With r2SCAN, we obtain for NiSn2 [Fm-3m] (remark: doubtful) a density of states within about 0.2 eV of the Fermi level of 0.371 states/eV per atom and a mean Fermi velocity of 8.619 10⁵ m/s. With r2SCAN, we obtain for ordered Ga0.2In0.8N [I-4m2] a volume of 15 Å³ per atom. With PBEsol, we obtain for Ti2MoC2Si [P63mc] a density of states within about 0.4 eV of the Fermi level of 0.384 states/eV per atom, a shear modulus (Hill average) of 143.3 GPa, a Young's modulus (Hill average) of 354.5 GPa, an elastic constant C11 of 381.8 GPa, an elastic constant C12 of 112.0 GPa and an elastic constant C13 of 166.3 GPa. With PBEsol+SOC, we obtain for VAu7 [Fm-3m] a net magnetic moment of 0.4 μB per atom. Calculations on TaWNb2P4 [Fmm2] with r²SCAN+SOC yield a density of states within about 0.2 eV of the Fermi level of 0.298 states/eV per atom. Calculations on TaNb2W3 [P4/mmm] with optB88-vdW yield a volume of 17 Å³ per atom. Calculations on Ru4Cu3NiP4 [P-43m] with BEEF-vdW yield a formation energy of -0.3 eV per atom. Calculations on Ag2CdSiSe2Te2 [C2] with HSE06 yield a density of 5.566 g/cm³, a mean distance to the nearest neighbour of 2.500 Å, a lattice constant a of 13.75 Å, a lattice constant b of 6.083 Å, a lattice constant c of 6.053 Å and a β of the conventional cell of 115.0 °. With PBEsol, we obtain for VNbWC3 [I4mm] (+1.5% uniaxial strain along [100]) a density of states within about 0.2 eV of the Fermi level of 0.481 states/eV per atom, an energy relative to the unstrained cell of 3.176 meV/atom and a uniaxial stress, positive in tension of 6.732 GPa. Calculations on B2Al4P5As [P3m1] (+1.5% biaxial strain in the (0001) plane) with N12 yield a theoretical band gap of 0.7 eV. With PBEsol, we obtain for AgAlS2 [P3m1] (+0.5% biaxial strain in the (10-10) plane) a lowest optical phonon at the zone centre (negative if imaginary) of 43.90 cm⁻¹. With r2SCAN, we obtain for AgInAt4 [I-4] a volume of 46 Å³ per atom. With PET-OMat-S (machine-learned potential), we obtain for VNi2Ga [P4/mmm] a lowest optical phonon at the zone centre (negative if imaginary) of 139.4 cm⁻¹. Calculations on TiRuAl6 [P4/mmm] with optB88-vdW yield a density of states within about 0.2 eV of the Fermi level of 0.404 states/eV per atom. With vdW-DF2, we obtain for La2IrNi [R3m] a theoretical band gap of 0.0 eV. Calculations on Hg7Se2Te5 [R3m] with N12 yield a formation energy of -0.1 eV per atom. With r2SCAN, we obtain for Mo3RhAl4 [Cmmm] (on the lattice of Ru3RhAl4) a theoretical band gap of 0.0 eV. With Stillinger-Weber (force field), we obtain for ordered CdS0.25Se0.5Te0.25 [R3m] (+1% biaxial strain in the (10-10) plane) a volume of 29 Å³ per atom. With PBEsol, we obtain for TaMoCo2 [Pmmm] a volume of 13 Å³ per atom. Calculations on Li2O [Fm-3m] (+1.6% biaxial strain in the (110) plane) with r2SCAN yield a static dielectric constant of 7. Experiment gives unstrained Li2O (Fm-3m) a static permittivity of 6 (at 7-15 GHz, before irradiation, microwave cavity perturbation). Calculations on Rb2CaMgAs2 [P-4m2] with HSE06 yield a mean electron effective mass of 0.18 electron masses. With PBEsol, we obtain for Na4LiInO4 [C2] a formation energy of -1.4 eV per atom. Calculations on TaVCu6Zn4 [I4/mmm] (at 10 GPa) with HSE06 (remark: doubtful: it relaxed to a cell whose proportions differ from the given one's by over 8%) yield a density of states within about 0.4 eV of the Fermi level of 0.336 states/eV per atom. Calculations on CaPdCuZn [R3m] with vdW-DF yield a formation energy of -0.5 eV per atom. With HSE06, we obtain for ordered Cd0.75Hg0.25S0.75Te0.25 [Pc] a theoretical band gap of 1.5 eV. With PBEsol, we obtain for Ta2Ti2GeSi [P4mm] a density of states within about 0.2 eV of the Fermi level of 0.578 states/eV per atom, a shear modulus (Hill average) of 80.08 GPa, a Young's modulus (Hill average) of 209.7 GPa, an elastic constant C11 of 243.3 GPa, an elastic constant C12 of 184.1 GPa and an elastic constant C13 of 110.3 GPa. With N12, we obtain for Ru5Ga [Cmmm] a density of states within about 0.2 eV of the Fermi level of 1.266 states/eV per atom. With PBEsol, we obtain for SrCu2SiSe4 [I-42m] (remark: without LO-TO splitting) a highest zone-center phonon frequency of 409 cm⁻¹. Calculations on HgGe2ZnTe4 [C2/m] with PET-OMat-S (machine-learned potential) yield a formation energy of -0.1 eV per atom. With PBEsol, we obtain for ordered GaP0.6Sb0.4 [R3m] (+0.8% uniaxial strain along [11-20]) (remark: without LO-TO splitting) a highest zone-center phonon frequency of 354 cm⁻¹. With LDA, we obtain for WSTe [F-43m] (on the lattice of SnSTe) a density of states within about 0.4 eV of the Fermi level of 0.847 states/eV per atom. Calculations on orthorhombic OsB2 [Pmmn] (-2% biaxial strain in the (001) plane) with r2SCAN yield a longest distance from Os to its first shell of neighbours of 2.302 Å and a strain normal to the (001) plane of 0.801 %.